Task: estimate the DFT (PBEsol) result for the (010) surface plane of cotunnite-type CaF2 (7.1 Å thick).
Answer: average nearest-neighbor distance 2.234 Å, slab thickness between the outermost nuclei 6.049 Å and smallest interatomic separation 2.216 Å

Q: What does DFT (PBE) give for a (001) film of Ta (about 10 Å thick, with Ti for the outermost Ta)?
A: The average nearest-neighbor distance is 2.812 Å, the thickness between the outermost atoms is 7.986 Å and the shortest interatomic distance between a substituted site and the remainder of the film is 2.786 Å.

Q: What does DFT (PBEsol) give for the (10-10) surface of alpha-NaS [P-62m] (17.6 Å film)?
A: The average nearest-neighbor distance is 2.465 Å, the slab thickness between the outermost nuclei is 15.38 Å and the smallest interatomic separation is 2.127 Å.

Q: What does DFT (PBE) give for the (11-20) surface plane of Ti3WC4 [R-3m] (6.1 Å thick)?
A: The average nearest-neighbor distance is 2.036 Å, the slab thickness between the outermost nuclei is 4.677 Å and the smallest interatomic separation is 2.000 Å.

Task: estimate the DFT (PBEsol) result for the (11-20) surface plane of NiTiSi4 [R-3m] (7.3 Å thick).
Answer: average nearest-neighbor distance 2.321 Å, slab thickness between the outermost nuclei 5.523 Å and smallest interatomic separation 2.259 Å

Q: What does DFT (PBEsol) give for the (10-10) surface plane of 4H-Ag [P63/mmc] (7.4 Å thick)?
A: The average nearest-neighbor distance is 2.830 Å, the slab thickness between the outermost nuclei is 6.316 Å and the smallest interatomic separation is 2.798 Å.

Q: What does DFT (PBEsol) give for the (001) surface of orthorhombic NiGe [Pnma] (5.7 Å film)?
A: The average nearest-neighbor distance is 2.318 Å, the slab thickness between the outermost nuclei is 4.435 Å and the smallest interatomic separation is 2.306 Å.

Task: estimate the DFT (PBE) result for a (10-10) film of ZnMnTe2 (ca. 11 Å thick, outermost tellurium exchanged for sulfur).
Answer: average nearest-neighbor distance 2.561 Å, thickness between the outermost atoms 9.013 Å and shortest interatomic distance between a substituted site and the remainder of the film 2.271 Å